We ran GGA-PBE on CaZn$_5$ (space group P6/mmm, No. 191) and found that its electronic density of states near the Fermi level (within about 0.2 eV) is 0.371 states/eV per atom.
We ran GGA-PBEsol on HfTaNbC$_3$ (space group P3m1, No. 156) (ε_[0001] = -3%, uniaxial) and found that its electronic density of states near the Fermi level (within about 0.2 eV) is 0.264 states/eV per atom.
When 4H-elemental silver (ε = +1.5% along [1-100], all other strain components zero) is calculated with GGA-PBE, the electronic density of states near the Fermi level (within about 0.2 eV) is 0.274 states/eV per atom and the average Fermi velocity is 13.53 10⁵ m/s.
When LaRh$_2$InSn (space group I4mm, No. 107) is calculated with LAK, the electronic density of states near the Fermi level (within about 0.2 eV) is 0.486 states/eV per atom.